{"formula": "TaN", "sg": "P-62m, #189", "case": "B_i diffusion, in its equilibrium configuration B kicks out a host N atom and occupies its site", "xc": "RPBE on rescaled r2SCAN geometries", "remark": "not checked against measurements", "3D migration energy barrier Em without zero-point correction [eV]": 3.20, "migration energy Em for three-dimensional diffusion including r2SCAN ZPE [eV]": 3.17}